Simulation summary

| Crystal | Functional | Remark | Reaction enthalpy ΔHr (298 K) [kJ mol⁻¹] | ΔrG(100 °C, 1 bar) [kJ mol⁻¹] | ΔrG(200 °C, 1 bar) [kJ mol⁻¹] | ΔrG(300 °C, 1 bar) [kJ mol⁻¹] | ΔrG(400 °C, 1 bar) [kJ mol⁻¹] |
|---|---|---|---|---|---|---|---|
| the gas-phase protolysis PtH2(MeCp)(CH3) + H2 → PtH3(MeCp) + CH4 | ωB97M-V//ωB97X-D3(BJ) | this method missed its lab check on transition metals' reaction enthalpies | -82.5 | -91.1 | -93.2 | -95.0 | -96.6 |